crystal & system & theory & remark & result \\
\hline
bare W(110) slab & reaction HfCl4 → HfCl3* + Cl* at a full inhibitor layer of butanethiol (bound by BuSH → C4H9S* + ½ H2; 6.1 per nm²), simulation cell cross-section 1.48 nm² & rev-vdW-DF2//r²SCAN+rVV10 & not checked against measurements; the top may be a constrained point on the way into the layer & E$_{TS}$ − E(separated reactants) 3.80 eV; change in transition-state energy on inhibition, inhibited minus uninhibited, most favourable site on each surface 6.42 eV \\
clean TiN (100) facet & reaction [C2H2N3]* + Mo(CO)6 → [C2H2N3]Mo(CO)5* + CO at a full inhibitor layer of 1,2,4-triazole (bound by triazole → C2H2N3* + ½ H2; 5.6 per nm²), less one molecule per cell,, simulation cell cross-section 1.78 nm² & r²SCAN+rVV10 & not checked against measurements; from a constrained structure, not a true saddle & E$_{TS}$ − E(separated reactants) 0.66 eV; E$_a$ from the adsorbed state 1.61 eV \\
bare Ru(0001) slab & reaction Ru(tmm)(CO)3 → Ru(tmm)(CO)2* + CO* (Ru(tmm)(CO)3 = tricarbonyl(trimethylenemethane)ruthenium) at a full inhibitor layer of phenol (bound by phenol → C6H5O* + ½ H2; 2.5 per nm²), less one molecule per cell,, simulation cell cross-section 1.57 nm² & r²SCAN+rVV10 & not checked against measurements & E$_{TS}$ − E(separated reactants) -3.75 eV; E$_a$ from the adsorbed state 0.25 eV; change in transition-state energy on inhibition, inhibited minus uninhibited, most favourable site on each surface 0.19 eV; ΔE, separated reactants → adsorbed products -3.79 eV \\
amorphous HfO$_2$ surface with an OH density of 6.7 nm⁻² & reaction O-H* + HfCp(NMe2)3 → O-Hf(C5H5)(NMe2)2* + HNMe2 (HfCp(NMe2)3 = (cyclopentadienyl)tris(dimethylamido)hafnium) at a full inhibitor layer of acetic acid (bound by AcOH + OH* → C2H3O2* + H2O; 6.7 per nm²), less one molecule per cell,, simulation cell cross-section 1.19 nm² & r²SCAN+rVV10 & not checked against measurements; a surface atom is drawn up, over an unknown barrier; from a constrained structure, not a true saddle; one patch of a glass that a learned potential made; the inhibitors move aside, over an unknown barrier; the top may be a constrained point on the way into the layer & E$_{TS}$ − E(separated reactants) 1.23 eV; change in transition-state energy on inhibition, inhibited minus uninhibited, most favourable site on each surface 2.96 eV \\
bare Cu(111) slab & reaction [C6H6N]* + AlEt3 → Et* + [C6H6N]AlEt2 (AlEt3 = triethylaluminium) at a full inhibitor layer of aniline (bound by aniline → C6H6N* + ½ H2; 5.4 per nm²), less one molecule per cell,, simulation cell cross-section 1.48 nm² & rev-vdW-DF2//r²SCAN+rVV10 & not checked against measurements; a lower path may exist; from a constrained structure, not a true saddle & E$_{TS}$ − E(separated reactants) 2.05 eV; E$_a$ from the adsorbed state 2.68 eV \\
amorphous Al2O3 with 7.2 OH per nm² & reaction O-H* + WF6 → O-WF5* + HF at a full inhibitor layer of (dimethylamino)trimethylsilane (bound by SiMe3(NMe2) + H* → SiC3H9* + C2H7N; 2.7 per nm²), 1.11 nm² cell & optB88-vdW//r²SCAN+rVV10 & not checked against measurements; one patch of a glass that a learned potential made; the slab has a lower form & E$_{TS}$ − E(separated reactants) 1.01 eV; E$_a$ from the adsorbed state 1.53 eV; change in transition-state energy on inhibition, inhibited minus uninhibited, most favourable site on each surface 1.63 eV; ΔE, separated reactants → adsorbed products 0.43 eV; reaction energy from the separated reactants to the separated products 0.06 eV \\
amorphous SiO$_2$ surface with an OH density of 4.1 nm⁻² & reaction O-H* + Ru(tmm)(CO)3 → O-Ru(CO)3(tmm·H)* (Ru(tmm)(CO)3 = tricarbonyl(trimethylenemethane)ruthenium) at a full inhibitor layer of phenol (bound by phenol + OH* → C6H5O* + H2O; 4.1 per nm²), less one molecule per cell,, simulation cell cross-section 1.45 nm² & HSE06-D3(BJ)//r²SCAN+rVV10 & not checked against measurements; from a constrained structure, not a true saddle; one patch of a glass that a learned potential made; the slab has a lower form & E$_{TS}$ − E(separated reactants) 1.46 eV; E$_a$ from the adsorbed state 2.13 eV; change in transition-state energy on inhibition, inhibited minus uninhibited, most favourable site on each surface 1.34 eV \\
amorphous MoO3 with 4.1 OH per nm² (a model of molybdenum's native oxide) & reaction Ru(tmm)(CO)3 → Ru(tmm)(CO)2* + CO (Ru(tmm)(CO)3 = tricarbonyl(trimethylenemethane)ruthenium) at a full inhibitor layer of ethanol (bound by EtOH + OH* → C2H5O* + H2O; 3.4 per nm²), less one molecule per cell,, 1.46 nm² cell & optB88-vdW//r²SCAN+rVV10 & not checked against measurements; from a constrained structure, not a true saddle; one patch of a glass that a learned potential made & E$_{TS}$ − E(separated reactants) 0.59 eV; E$_a$ from the adsorbed state 1.50 eV; change in transition-state energy on inhibition, inhibited minus uninhibited, most favourable site on each surface 0.11 eV \\
bare Mo(110) slab & reaction Ru(acac)2(CO)2 → C12H13O6Ru* + H* (by C-H scission; Ru(acac)2(CO)2 = bis(acetylacetonato)dicarbonylruthenium), simulation cell cross-section 1.54 nm² & r²SCAN+rVV10 & this method missed its lab check on barriers; a lower path may exist & E$_{TS}$ − E(separated reactants) -5.09 eV \\